DFT results

| Compound | System | Theory | Remark | Result |
|---|---|---|---|---|
| Pca2_1 HfO2 (001) slab in vacuum (2 cation layers) | P along [001], double-sided H2O adsorption (2 per face) with 1 H⁺ removed at P+ and re-adsorbed at P−, all per 26 Å² cell | r2SCAN+rVV10 | not checked against measurements | mean cation q_Bader (cation layer 1 from the +P face) 2.67 e; mean cation q_Bader (cation layer 2 from the +P face) 2.67 e |
| In-Ga-Zn oxide (amorphous, 5:1:3 metal atomic ratio) | H atom (neighbours Ga at 1.61 Å (which has 4 O), Zn at 1.78 Å (3 O); nearest O at 2.26 and 2.57 Å) at an O vacancy holding one H (charge -1; as H on metal; the missing O was bonded to 1 Ga and 2 Zn; nearest metals In at 1.6 Å, In at 1.8 Å, Zn at 1.9 Å, Zn at 3.5 Å and In at 3.6 Å) | r2SCAN meta-GGA | such values missed their lab check, which had only other elements; a learned potential made the glass; it may ionize in a larger cell; metals trap two of the electrons, and in HSE06 such forms are almost never as stable as charge +1 | electric quadrupole coupling constant C_Q of the ²H nucleus 0.081 MHz; EFG tensor asymmetry 0.25 |